Calculated properties

Task: estimate the isotropic Eliashberg theory in PBEsol result for tetragonal GaPd₅I₂ [I4/mmm].
Answer: superconducting temperature by isotropic Eliashberg theory 0.0 K

Q: What does r2SCAN give for orthorhombic FeWP [Pnma]?
A: The energy of formation is -0.28 eV per atom.